Calculated properties

When Ce$_{2}$TiReN$_{6}$ (P2$_{1}$/c) is calculated with DFT-r2SCAN, the C$_{abs}$/V of a small sphere in water (400–700 nm) is 15 μm²/μm³ and the C$_{abs}$/V of a small sphere in water (700–1350 nm) is 4.2 μm²/μm³. When Zn$_{2}$Ga$_{10}$Sn (Fmmm) is calculated with DFT-r2SCAN, the DOS(E$_{F}$) (with SOC) is 0.37 per eV per atom. When Ba$_{2}$AgIn$_{3}$Ge$_{4}$ (P$\bar{4}$m2) is calculated with DFT-r2SCAN, the imaginary part of the interband dielectric function at 0.5 eV is 41, the imaginary part of the interband dielectric function at 0.75 eV is 27, the imaginary part of the interband dielectric function at 1 eV is 15, the imaginary part of the interband dielectric function at 1.25 eV is 14, the imaginary part of the interband dielectric function at 1.5 eV is 20 and the imaginary part of the interband dielectric function at 2 eV is 23. We ran DFT-r2SCAN on BaPtZn$_{3}$ (Cmcm) and found that its 5p-projected electron count per Ba site in the occupied bands is 6.0, its centroid of the occupied Ba 5p PDOS (E$_{F}$ = 0) is -13.98 eV, its 5d-projected electron count per Pt site in the occupied bands is 9.4, its centroid of the occupied Pt 5d PDOS (E$_{F}$ = 0) is -3.46 eV, its 3d-projected electron count per Zn site in the occupied bands is 10 and its centroid of the occupied Zn 3d PDOS (E$_{F}$ = 0) is -7.43 eV. When Na$_{3}$DyBi$_{2}$Se$_{6}$ (C2/m) is calculated with DFT-HSE06 (remark: 4f levels left out), the calculated bandgap energy is 2.4 eV. When CsSb2F11 (P21/c) is calculated with DFT-r2SCAN, the C46 is -0.7 GPa. We ran r2SCAN+U on Rb$_{2}$NpO$_{2}$Cl$_{4}$ (C2/m) and found that its average partial charge on rubidium by Bader partitioning is 0.89 e, its average partial charge on neptunium by Bader partitioning is 2.73 e, its average partial charge on oxygen by Bader partitioning is -0.87 e and its average partial charge on chlorine by Bader partitioning is -0.69 e. When Sc$_{4}$AgIn$_{3}$ (P4/mmm) is calculated with DFT-r2SCAN, the logarithmic derivative of the magnetic moment with respect to volume is 0.38 and the B is 74.6 GPa. We ran DFT-r2SCAN on Ti$_{3}$NiN (Cmcm) and found that its E$_{f}$ is -1.1 eV atom⁻¹. When Cs$_{2}$NaCaBr$_{5}$ (Cmc2$_{1}$) is calculated with r2SCAN+rVV10, the density of states effective mass for electrons is 0.43 m0, the effective DOS N$_{c}$ (T = 300 K) is 7.1e+18 per cm³, the E$_{CB2}$ − E$_{CB1}$ is 0.09 eV, the hole effective mass m$_{h}$* is 12 m0, the DOS effective mass m*$_{DOS}$ (holes) is 12 m0 and the hole effective density of states (Nv) at room temperature is 1.1e+21 per cm³. We ran DFT-r2SCAN on the 193Ir Mössbauer spectrum of Y$_{4}$Ir$_{13}$Si$_{9}$ (Pmmn) and found that its average isomer shift relative to Ir metal is -0.13 mm/s. We ran DFT-r2SCAN on SrZn$_{3}$Ti$_{4}$O$_{12}$ (Im$\bar{3}$) and found that its density of states effective mass for electrons is 1.2 m0, its effective DOS N$_{c}$ (T = 300 K) is 3.1e+19 per cm³, its E$_{CB2}$ − E$_{CB1}$ is 0.00 eV, its hole effective mass m$_{h}$* is 1.3 m0, its DOS effective mass m*$_{DOS}$ (holes) is 2.5 m0 and its hole effective density of states (Nv) at room temperature is 9.8e+19 per cm³.